DFT results

According to DFT-PBE, EuFe2Os2B4 (space group P-4) has a bulk modulus of 219 GPa.